DFT results

CH3NH2 adsorbed on Ru(10-15)
functional: RPBE//rev-vdW-DF2
remark: the same calculation in rev-vdW-DF2 missed its lab check on binding energies
harmonic free energy of adsorption at 10 Pa (200 °C): 0.35 eV
harmonic free energy of adsorption at 10 Pa (300 °C): 0.59 eV
harmonic free energy of adsorption at 10 Pa (400 °C): 0.82 eV

Al(N(CH3)2)F2(ads) on Al3Ta(110) with outermost Al layer
functional: optB88-vdW//rev-vdW-DF2
remark: the same calculation in rev-vdW-DF2 missed its lab check on binding energies
harmonic free energy of adsorption at 10 Pa (200 °C): -1.34 eV
harmonic free energy of adsorption at 10 Pa (300 °C): -1.06 eV
harmonic free energy of adsorption at 10 Pa (400 °C): -0.77 eV

H2O adsorbed on Al-terminated RuAl(100)
functional: optB88-vdW//rev-vdW-DF2
remark: the same calculation in rev-vdW-DF2 missed its lab check on binding energies
harmonic free energy of adsorption at 10 Pa (200 °C): 0.50 eV
harmonic free energy of adsorption at 10 Pa (300 °C): 0.71 eV
harmonic free energy of adsorption at 10 Pa (400 °C): 0.93 eV

Al(Me-amd)I2* on mixed Al/Co-terminated CoAl(110), Me-amd: N,N'-dimethylacetamidinate
functional: optB88-vdW//rev-vdW-DF2
remark: the same calculation in rev-vdW-DF2 missed its lab check on binding energies; an adsorbate has partly split
harmonic free energy of adsorption at 10 Pa (200 °C): -1.91 eV
harmonic free energy of adsorption at 10 Pa (300 °C): -1.61 eV
harmonic free energy of adsorption at 10 Pa (400 °C): -1.32 eV

SiBr3CH3 adsorbed on the silicon-terminated (021) face of the C49 polymorph of TiSi2 (a axis shortest, b axis longest)
functional: rev-vdW-DF2
remark: this method missed its lab check on binding energies
harmonic free energy of adsorption at 10 Pa (200 °C): 0.85 eV
harmonic free energy of adsorption at 10 Pa (300 °C): 1.10 eV
harmonic free energy of adsorption at 10 Pa (400 °C): 1.36 eV

SiI3OC(CH3)(CHC(CH3)(O)) adsorbed on Si-terminated PtSi(011) (axes b < a < c)
functional: RPBE//rev-vdW-DF2
remark: the same calculation in rev-vdW-DF2 missed its lab check on binding energies; a lower, chelated state may have been missed
harmonic free energy of adsorption at 10 Pa (200 °C): 0.69 eV
harmonic free energy of adsorption at 10 Pa (300 °C): 1.02 eV
harmonic free energy of adsorption at 10 Pa (400 °C): 1.34 eV

AlH2Cl(ads) on Al3Sc(111) with Al/Sc termination
functional: rev-vdW-DF2
remark: this method missed its lab check on binding energies; some starts fell apart, so it may be short-lived
harmonic free energy of adsorption at 10 Pa (200 °C): -0.46 eV
harmonic free energy of adsorption at 10 Pa (300 °C): -0.20 eV
harmonic free energy of adsorption at 10 Pa (400 °C): 0.05 eV

Al(CH3CH(CH2)CH3)2(EtCp) adsorbed on Al/Ir-terminated IrAl(110)
functional: rev-vdW-DF2
remark: this method missed its lab check on binding energies
harmonic free energy of adsorption at 10 Pa (200 °C): -1.68 eV
harmonic free energy of adsorption at 10 Pa (300 °C): -1.32 eV
harmonic free energy of adsorption at 10 Pa (400 °C): -0.96 eV